formula	symmetry	theory	computed bandgap energy [eV]
GaAl3N3Sb	Cm	DFT (r2SCAN)	0.00